gaseous WBr5 / PBE0-D3(BJ) (remark: spin-orbit coupling is treated only roughly) / shortest W-Br distance (centre to ligand): 2.366 Å / longest W-Br distance (centre to ligand): 2.452 Å / intrinsic atomic orbital charge on the central W: 1.03 e / Bader charge on the central W: 1.96 e